NiO2 (Fd-3m) (element: O) was studied in r2SCAN+U, where its surface oxygen vacancy formation energy equals 0.98 eV.

RbB5C (P4/m) was studied in r2SCAN+rVV10, where its B0 equals 154 GPa.